{"formula": "(010) HfY5P6 surface", "sg": "C2/m, no. 12", "case": "5.9 Å slab", "xc": "r2SCAN+SOC", "remark": "doubtful: it includes the strain energy of another functional's geometry", "surface formation energy [J/m²]": 1.6}
{"formula": "(100) Al3PdSr surface", "sg": "I4mm, no. 107", "case": "6.5 Å slab", "xc": "r2SCAN", "surface formation energy [J/m²]": 1.1}
{"formula": "(100) HgBa2AsSb surface", "sg": "P21/m, no. 11", "case": "15.3 Å slab", "xc": "r2SCAN", "surface formation energy [J/m²]": 0.3}
{"formula": "Mn5Ni", "sg": "P-62m", "case": "(10-10) surface, 14.8 Å film", "xc": "MEAM (force field)", "surface formation energy [J/m²]": 1.6}